Simulation summary

1. polar orthorhombic (Pca21) HfO2 with Y on 6.25% of the cation sites and compensating vacancies on 1.56% of the O sites, (111) film at -1% biaxial strain, one quasi-random Hf30Y2O63 cell: DFT (LDA) (remark: not checked against measurements) lattice constant a 5.167 Å, b-axis lattice constant 4.975 Å, c-axis lattice constant 5.019 Å
2. (2×2)-O_fcc/Ir(111) at θ_O = 0.25, C atom (bonded to H and 2 C, and to Ir of the surface; one of 4 alike) of intact adsorbed aniline, coverage 0.98 per nm²: PBEsol ΔSCF on r2SCAN+rVV10 geometries (remark: not checked against measurements; a bond of the surface opens) C 1s core-electron binding energy shift (ΔCEBE) relative to C attached to H and 2 C in an isolated aniline molecule (adjacent heavy atoms at 1.39 and 1.40 Å), after adding the adsorbate-free slab's work function 0.25 eV
3. Cu (111), bare, reaction [C4H9S]* + MoCl5 → Cl* + [C4H9S]MoCl4 at a full inhibitor layer of butanethiol (bound by BuSH → C4H9S* + ½ H2; 6.1 per nm²), less one molecule per cell,, 1.48 nm² cell, gas at 10 Pa: transition-state theory on rev-vdW-DF2//r2SCAN+rVV10 (remark: not checked against measurements; each molecule is taken to wait as the bound ion; from a constrained structure, not a true saddle; the adsorbed precursor is ionized, so this holds only at about one per cell; the top may be a constrained point on the way into the layer; with estimated vibrations) log10 of the net rate per site in s⁻¹ at 250 °C, ignoring competing reactions 4.1, log10 of the net rate per site in s⁻¹ at 400 °C, ignoring competing reactions 3.5, log10 of the net rate per site in s⁻¹ at 550 °C, ignoring competing reactions 2.9
4. gaseous TaCl5(PH3), name: pentachloro(phosphine)tantalum: ωB97M-V//ωB97X-D3(BJ) (remark: not checked against measurements) vertical ionization energy 10.54 eV, E(neutral) − E(anion) with both at the neutral equilibrium geometry 2.23 eV, adiabatic electron affinity 2.56 eV, anion VDE 2.92 eV
5. Cp adsorbed on Al/Sc-terminated Al3Sc(111): rev-vdW-DF2 (remark: this method missed its lab check) energy of formation from CH₄(g) and H₂(g) 4.34 eV
6. first activated complex formed as H₃PO₄ splits the silicon–oxygen bond of Si(OSiH₃)₃-OH (a cluster mimicking SiO₂) in aqueous solution, 3 further explicit waters, etchant at 1 mol/L, associative path; at this point: Si-O forms: B3LYP-D4/C-PCM Si–O(leaving group) distance 1.666 Å, unsigned wavenumber of the imaginary mode 91 1/cm, Si-O distance (forming bond) 2.140 Å, ∠(incoming group···central atom–leaving group) 80 degrees
7. amorphous InGaZnO4 (cooled at 270 K/ps), Zn atom (neighbours O at 1.94, 1.97, 1.99 and 2.04 Å; nearest metal Ga at 2.80 Å; 5.52 Å from the defect) at an O vacancy holding one H (charge 0; as H on metal; the missing O was bonded to 1 In, 1 Ga and 2 Zn; nearest metals Ga at 1.9 Å, Zn at 2.4 Å, Zn at 2.5 Å, In at 2.9 Å and Ga at 3.4 Å): LAK on r2SCAN geometries (remark: a learned potential made the glass; this form is never the stable one in HSE06) s-like net spin within the atom's PAW radius -0.002 electrons, p-electron spin moment of the atom within its PAW sphere 0.000 electrons, d spin density integrated over the atom's PAW sphere 0.013 electrons
8. amorphous Ga-Zn-O with Ga:Zn = 5:1, Ga atom (neighbours O at 1.89, 1.93, 1.94, 1.99 and 2.06 Å; nearest metal Zn at 2.69 Å; 3.8 Å from the defect) at an O vacancy (charge +1; the missing O was bonded to 3 Ga; nearest metals Ga at 1.6 Å, Ga at 1.7 Å, Ga at 2.6 Å, Ga at 3.3 Å and Ga at 3.4 Å): DFT (r2SCAN) (remark: not checked against measurements; a learned potential made the glass; the structure isn't a minimum in HSE06; this method's Ga and In couplings were 30 to 70% too small in two measured radicals; the isotropic part lacks core polarization; this form is never the stable one in HSE06) ⁶⁹Ga isotropic hyperfine coupling constant -11.9 MHz, principal hyperfine parameter A_ii(⁶⁹Ga), smallest by absolute value -11.5 MHz, principal ⁶⁹Ga hyperfine coupling constant of intermediate magnitude -12.0 MHz, ⁶⁹Ga hyperfine principal value (largest in magnitude) -12.2 MHz
9. a shorted capacitor of wurtzite Al0.67Sc0.33N (0001) between Ti-ended TiB2(0001) electrodes, 8 cation planes thick, ordered alloy with zigzag chains of the rarer cation, AlB2-type TiB2 strained to fit the film, abrupt single-domain model: LDA on r2SCAN+rVV10 geometries (remark: the same calculation in r2SCAN+rVV10 missed its lab check; the electrode is strained by up to 6.8%; sensitive to spin; includes any change in the interface's bonding) change in electron Schottky barrier height on polarization reversal (P away from minus toward the electrode) -0.98 eV
10. TaAs in I41md, free-standing 0.52 nm thick (100) film, 3 atomic layers: RPBE on rescaled r2SCAN geometries (remark: this method missed its lab check on elements' work functions) work function Φ 4.51 eV
11. amorphous SiOₓ with x = 1.5 (modelled as Si44O66), reaction Si-O + H2O → Si-OH + H-O of one molecule with one Si-O bond, at one 1.63 Å bond picked for a low product, with the attacked Si bonded to 4 O, and the leaving O to 2 Si at an angle of 153° to the bond: r2SCAN+rVV10 (remark: this method missed its lab check on reaction energies; the glass is a bond-switching model) net reaction energy E_rxn (reference: molecule in vacuum and empty glass matrix, negative values favorable) -0.45 eV
12. polar orthorhombic (Pca21) HfO2 with Ba on 3.12% of the cation sites and compensating vacancies on 1.56% of the O sites, (111) film at -2% biaxial strain, one quasi-random Hf31BaO63 cell, uniform polarization reversal through the tetragonal structure: DFT (LDA) (remark: not checked against measurements; the tetragonal structure is no minimum here, so the path may pass by others) polarisation switching barrier 84.6 meV per formula unit, ΔE between final and initial polarization states, E_final − E_initial, with dopants kept on their original sites 70.6 meV per formula unit, spontaneous polarization P_s (half the switched charge along c) 56.0 μC/cm²
13. polar orthorhombic (Pca21) ZrO2 with Sc on 3.12% of the cation sites and Nb on 3.12% of the cation sites, stress-free, one quasi-random Zr30ScNbO64 cell, uniform polarization reversal with oxygen crossing the cation planes, through Pbcm: DFT (PBEsol) (remark: the same calculation in r2SCAN+rVV10 missed its lab check; real films switch at far lower fields) theoretical intrinsic coercivity from the steepest slope of the polarization-reversal path, forward 14.3 MV/cm, E_c,int from the path's maximum slope, backward direction 14.3 MV/cm
14. Ruddlesden-Popper Ba2HfO4, stress-free, space group I4/mmm, the ideal Ruddlesden-Popper cell's axes a ≤ b: r2SCAN+rVV10 (remark: not checked against measurements) average bond angle at the anions bridging octahedra 180.0 degrees
15. InGaZnO₄ (space group R3m) doped with 3.1×10²¹ cm⁻³ Ge on 25% of the Zn sites, crystal with Ga and Zn in separate layers, periodic array of neutral dopants, at the undoped r2SCAN lattice, no spin-orbit coupling: TASK on r2SCAN geometries (remark: not checked against measurements) impurity scattering potential for electrons (rms matrix element times cell volume) at q = 1.12 Å⁻¹ and 2.69 eV from the conduction band edge 69 eV Å³
16. thiophene adsorbed on bare Si(100), with buckled dimers (p(2×2)), coverage 0.85 per nm², intact: rev-vdW-DF2//r2SCAN+rVV10 (remark: the same calculation in r2SCAN+rVV10 missed its lab check) binding energy to the surface (negative if bound) -2.13 eV
17. Si₂H₆ on an a-HfO₂ surface with an OH density of 6.7 nm⁻², coverage 0.84 per nm², intact: r2SCAN+rVV10 (remark: one small patch, and a learned potential made the glass) shortest adsorbate–surface H–Hf distance 2.54 Å, largest-magnitude change in Si-H bond length on adsorption (signed) 0.007 Å, largest change in Si–Si bond distance upon adsorption 0.005 Å
18. vacancy of O at the head-to-tail 90° domain wall on (101) in tetragonal PbTiO3, charge +2, defect at (0, 0.5, 0.5) of the non-polar parent's cell, one defect per 89 Å² of wall: r2SCAN on r2SCAN+rVV10 geometries (remark: not checked against measurements; the periodic cell distorts the wall's potential step; uncorrected for its images' field, which can attract the wall; a lower bound) overall energy barrier for the domain wall to pass the defect, easier direction 0.114 eV, maximum cumulative energy rise as the domain wall passes the defect, harder direction 0.378 eV
19. gaseous Zr(OMe)3, name: trimethoxozirconium: r2SCAN-D4//ωB97X-D3(BJ) (remark: not checked against measurements) vertical ionization energy 6.08 eV, AIE 5.87 eV, E(neutral) − E(anion) with both at the neutral equilibrium geometry 0.10 eV, adiabatic electron affinity 0.17 eV, anion VDE 0.16 eV
20. gas-phase reaction Ta(NtBu)(NEt2)3 → Ta(NtBu)H(NEt2)2 + EtN=CHMe: transition-state theory on PBE0-D3(BJ) (remark: not checked against measurements) log10 of the first-order rate coefficient at the high-pressure limit, in s⁻¹, at 200 °C -7.1, log10 of the first-order rate coefficient at the high-pressure limit, in s⁻¹, at 300 °C -3.6, log10 of the first-order rate coefficient at the high-pressure limit, in s⁻¹, at 400 °C -1.1
21. adsorbed atomic Mo on the Mo(111) surface (bcc phase), in a larger cell of 135 sites, ideal cut: DFT (r2SCAN) (remark: this method missed its lab check; this ideal face wouldn't be stable in equilibrium; uses lower magnetic states in which it wasn't relaxed) hopping barrier 2.06 eV
22. monoclinic (P21/c) Hf0.5Zr0.5O2 with Sr on 6.25% of the cation sites and compensating vacancies on 3.12% of the O sites, clamped to the polar phase's (111) plane at 0% biaxial strain, in its own lowest orientation, one quasi-random Hf15Zr15Sr2O62 cell: r2SCAN+rVV10 (remark: the monoclinic phase is strongly distorted) effective coordination number of O 3.1, average bond length of O 2.126 Å
23. Mg₃Au in P6₃cm, r2SCAN structure: r2SCAN + SOC ⟨v_F⟩ 8.69 ×10⁵ m/s
24. c-BN, nitrogen self-interstitial, charge 0, spin 1/2, about D2 symmetry, nucleus: B with 4 N at 1.54 to 1.58 Å, 2.5 Å from the atom with the most spin, mean of 4 alike: hybrid DFT (HSE06) (remark: in a test radical the isotropic part was over 25% off the all-electron value) ¹¹B isotropic HFCC 0.54 MHz, axial part b of the boron-11 hyperfine tensor (where A∥ = a + 2b) 0.92 MHz
25. B-Nb₂O₅, substitutional tungsten on the niobium site: DFT (r2SCAN) number of unpaired electrons per defect of charge +1 0.0, number of unpaired electrons per defect of charge 0 1
26. Al(CH3CH(CH2)CH3)(N(CH3)2) adsorbed on Al-terminated γ-TiAl(110): rev-vdW-DF2 shortest Al-Ti distance (adsorbate Al, surface Ti) 2.71 Å, shortest bond from adsorbate Al to surface Al 2.79 Å, shortest N-Al distance (adsorbate N, surface Al) 2.00 Å, d(Al–C) in the adsorbate 2.00 Å, maximum C–C bond distance in the adsorbate 1.54 Å, d(Al–N) in the adsorbate 2.01 Å
27. an isolated pair of neutral Ru and Ir atoms, lowest electronic state found, spin-unrestricted: scalar-relativistic LDA (remark: unlike r2SCAN's) twice the total spin projection (2S_z) at 0.7 Å 3
28. Ru₂B₃ in P6₃/mmc: r2SCAN + SOC + Boltzmann transport (remark: the same calculation in r2SCAN missed its lab check) electron-phonon resistivity at 673 K along [100] 12.0 μΩ cm, electron-phonon resistivity at 673 K along [001] 24.8 μΩ cm, orientationally averaged phonon-limited resistivity at 673 K 14.5 μΩ cm
29. bulk SiGe (F-43m) in which 1.56% of the silicon sites are occupied by antimony (impurity density 3.7×10²⁰ cm⁻³), ordered alloy, periodic array of neutral dopants, at the undoped r2SCAN lattice, no spin-orbit coupling: HSE06 on r2SCAN geometries (remark: this method missed its lab check) optical effective mass for the same electron doping modeled by a rigid Fermi-level shift in the undoped host 0.326 m_e, rigid-band unscreened plasma energy of the pristine host at equal electron density 1.25 eV
30. a single Au adatom on monolayer WSe2: rev-vdW-DF2 (remark: the same calculation in r2SCAN+rVV10 missed its lab check on metal adatoms) energy change on adsorbing an isolated atom on the surface (negative if bound) -0.866 eV
31. C54 TiSi2(001) / 7 atomic planes of N-terminated rock-salt TiN(111) / C54 TiSi2(001) junction, listed from the bottom up, matched at 3:7:3 surface cells, strained by up to 3%, each crystal's close-packed rows turned from the last one's by 18° then 18°, with a the shortest axis and c the longest: r2SCAN + Landauer transport (remark: this method missed its lab check on sharp joins of pure metals; an idealized interface) specific resistance (resistance × area) 2.99 fΩ m², average electron reflection coefficient 61.8 %, Landauer conductance per unit area 0.2071 ×10¹⁵ S/m²
32. an intermediate of the gas-phase ligand exchange ScBr3 + Zn(C2H5)2 → Sc(C2H5)Br2 + Zn(C2H5)Br, singlet, with both the old and the new bonds, off the path: PW6B95-D3(BJ)//ωB97X-D3(BJ) (remark: not checked against measurements) enthalpy at 298 K with respect to the infinitely separated reactants -136.7 kJ mol⁻¹